Calculated properties

HSE12s gives In-site Al in BaAg₃In₄ [P4/mmm, No. 123] (25% Al doping) a density of states within about 0.4 eV of the Fermi level of 0.400 states/eV per atom.